DFT results

Within PBEsol, the band of the Hf-O stretch of O bonded to Ge and Hf (mixed with the skeletal bend at Ge bonded to four O; one mode per cell) at the reacting site after the step Ge-O-H* + Hf(NMe2)4 → Ge-O-Hf(NMe2)3* + HNMe2 (earlier: GeCl4 binds at O-H and loses Cl as HCl, then H2O replaces the grafted group's Cl with OH, releasing HCl (three times)) on α-cristobalite SiO2(101) surface with 4.9 single silanol groups per nm² (1.6 nm² supercell) (remark: not checked against measurements; the product may have lower forms; less sure, as it couples to atoms that were held) is found to have an IR intensity per cell from the dynamic dipole normal to the surface of 55 km/mol.
The band of the Si-O stretch of O bonded to Ga and Si (mixed with the Ga-O stretch of O bonded to Ga and Si; one mode per cell) at the reacting site before the step O-H* + O-SiH3* → (O)2SiH2* + H2 (earlier: SiH3(NiPr2) binds at O-H and loses NiPr2 as HNiPr2) on amorphous InGaZnO4 surface carrying 6.9 × 10¹⁴ OH/cm² (1.2 nm² supercell) was studied in rev-vdW-DF2 (remark: not checked against measurements; one small patch, and a learned potential made the glass), where its IR intensity per cell from the dynamic dipole normal to the surface equals 16 km/mol.
The band of the symmetric Ge-Si stretch of SiH2 bonded to two Ge (one mode per cell) at the reacting site before the step SiH2* → SiH* + H* (bridging neighbouring atoms of two dimers in one row (Ge and Ge)) on otherwise clean Si(001)-2×1 (2.4 nm² cell) was studied in rev-vdW-DF2 (remark: not checked against measurements; less sure, as it couples to atoms that were held), where its IR intensity per cell from the dynamic dipole normal to the surface equals 0.2 km/mol.
The band of the Si-N stretch of NH2 bonded to Si (mixed with the motion of the slab's own bonds; the lower in wavenumber of 2 such; one mode per cell) at the reacting site after the step N-H* + Hf(NEtMe)4 → N-Hf(NEtMe)3* + HNEtMe on β-Si3N4(0001) functionalized with NH2 at 6.0/nm² and NH at 6.0/nm² (1.5 nm² supercell) was studied in PBEsol (remark: not checked against measurements; the product may have lower forms; less sure, as it couples to atoms that were held), where its IR intensity per cell from the dynamic dipole normal to the surface equals 21 km/mol.